trigonal tungsten molybdenum nitride (WMoN2) (space group P-3m1, no. 164) | MACE-MPA-0 (machine-learned potential) | bulk modulus 451 GPa
rhombohedral In2O3 (indium(III) oxide) (space group R-3, no. 148) | SevenNet-0 (machine-learned potential) | bulk modulus 117 GPa; vs expt.: In2O3 (cubic, Ia-3): bulk modulus = 178.9 GPa
trigonal intermetallic PtNiAl3 (space group P3m1, no. 156) | DFT (PBE) | bulk modulus 140 GPa
rhombohedral Sb2RuFeO6 (space group R3, no. 146) | PET-OMat-S (machine-learned potential) | bulk modulus 49 GPa
rhombohedral magnesium zinc oxide (MgZn5O6) (space group R3, no. 146) | rigid-ion Morse (force field) | bulk modulus 145 GPa
Al7P6As (space group Cm) | GFN1-xTB (tight binding) | bulk modulus 70 GPa
rhombohedral magnesium zinc hafnium oxide (MgZnHf2O6) (space group R3, no. 146) | SevenNet-0+D3(BJ) (machine-learned potential) | bulk modulus 158 GPa
trigonal In2PSb (space group P3m1, no. 156) | PET-OMAD-S (machine-learned potential) | bulk modulus 50 GPa